[SevenNet-l3i5+D3(BJ) (machine-learned potential)] yttrium orthoaluminate (R-3c), (11-20) facet, film 5.3 angstroms in thickness: surface energy = 1.52 J/m²
[PET-OMat-S (machine-learned potential)] Co₂Cu (I4/mmm) (remark: without LO-TO splitting): top optical phonon = 263 cm⁻¹
[MACE-MPA-0 (machine-learned potential)] CeHfN2 (P4/mmm), (110) surface, 7.1 Å film: surface energy = 0.87 J/m²
[r²SCAN] Al₅As₃GaP₃ (P3m1), neutral As-on-P antisite (As_P) (site 3 of 3), 48-atom supercell, referenced to the pure elements: defect formation energy = 0.22 eV
[r²SCAN] Al2PAs (R3m), (11-20) surface, 3.9 Å film: mean distance to the nearest neighbour = 2.315 Å, distance between the film's outermost nuclei = 2.508 Å, shortest distance between two atoms = 2.281 Å
[GGA-PBEsol] Co2HfSi2 (I4/mmm), As substituting for Si, 1 in 10: substitution energy = 0.71 eV
[GGA-PBE] ordered Sn₀.₇₅Ge₀.₂₅C, isolated sheet: theoretical band gap = 1.35 eV
[GGA-PBE] CaMnAsBi (I-4m2), Ni substituting for Mn, under +3% of biaxial strain in the (001) plane (on the ordered crystal's own axes), 1 in 10: substitution energy = 0.18 eV
[GGA-PBEsol] fluorite europium(II) fluoride: mean Fermi velocity = 0.838 10⁵ m/s, largest spin moment on one atom = 6.663 μB
[GGA-PBEsol] MgMn₃Ni₈Sn₄ (Pm-3m) (remark: doubtful: it includes the strain energy of another functional's geometry): energy of mixing from Ni2MnSn and Ni2MgSn in the Fm-3m structure = -0.220 meV/atom
[GGA-PBEsol] B2 ScAg (Pm-3m), (110) surface, 14.6 Å film (remark: doubtful: it includes the strain energy of another functional's geometry): surface energy = 1.31 J/m²
[GGA-PBEsol] AgNiIn (I4mm), (100) surface, 4.7 Å film (remark: doubtful): density of states within about 0.2 eV of the Fermi level = 0.768 states/eV per atom
[r²SCAN] hafnium monosilicide, film, in (100) orientation,, approximately 14 Å thick, with Zr on the outermost Hf sites: work function = 2.49 eV
[RPBE] As₂MgSn (R3m), (11-20) facet, film 8.7 angstroms in thickness: ionization potential = 4.90 eV
[GGA-PBE] C₃Nb₂Ta (I4/mmm), neutral C vacancy (V_C) (next to 5 Nb and 1 Ta), calculated in a cell of 30 atoms: density of states within about 0.4 eV of the Fermi level = 0.381 states/eV per atom
[r²SCAN] ordered PtSe₀.₂₅S₁.₇₅, isolated sheet (remark: doubtful): electron affinity = 4.68 eV
[GGA-PBE] Mg5ZnO6 (P2/m), P substituting for O (site 1 of 4), 1 in 12 (remark: doubtful: the moment doesn't fit the electron count, so bands are partly filled on this k-mesh): theoretical widest gap near the Fermi level = 1.079 eV, theoretical gap between filled and empty levels = 0.000 eV
[HSE06@PBE] Tl3AsSe3 (R3m), (11-20) surface, 9.7 Å film: ionization potential = 4.99 eV
[r²SCAN] ordered SnAs₀.₇₅P₀.₂₅ (Pm-3m), neutral As-on-Sn antisite (As_Sn) (next to 6 As), calculated in a cell of 32 atoms: density of states within about 0.4 eV of the Fermi level = 0.316 states/eV per atom
[EAM (force field)] Au6Ag (C2/m): lowest optical phonon at the zone centre (negative if imaginary) = 57.90 cm⁻¹
[r²SCAN] rock-salt sodium chloride, (110) facet, film 6.0 angstroms in thickness: electron affinity = 1.58 eV [lab value: NaCl (rock salt, Fm-3m): electron affinity 0.5 eV (single crystal, from lowering of Na work function at Na colloids in NaCl, photoconductivity versus photoemission threshold)]
[r²SCAN] GeO₆Si₂ (C222) (remark: doubtful: it includes the strain energy of another functional's geometry): energy of formation = -2.58 eV per atom
[optB88-vdW] ordered W₀.₅Mo₀.₅Si₂ (C2/m), (100) facet, film 15.7 angstroms in thickness (remark: doubtful: it includes the strain energy of another functional's geometry): surface energy = 2.37 J/m²
[rev-vdW-DF2] GeSb₂Se₄ (R3m), isolated sheet, 1 monolayer: cleavage energy = 0.38 J/m²